Task: estimate the PBEsol + Kubo-Greenwood result for H randomly substituted for N in titanium nitride in No. 225 (2.9 defects per 100 lattice sites, i.e. 6% of the N sublattice, static lattice, directionally averaged) (remark: not checked against measurements).
Answer: residual resistivity 39.5 μΩ cm and residual resistivity per defect concentration 14 μΩ cm per % of sites

Q: What does PBEsol + Kubo-Greenwood give for randomly distributed O interstitials in aluminum in No. 225 (concentration of 5.8 per 100 host sites, no thermal vibrations, isotropic average) (remark: not checked against measurements)?
A: The residual resistivity is 16.6 μΩ cm and the residual resistivity per defect concentration is 2.9 μΩ cm per % of sites.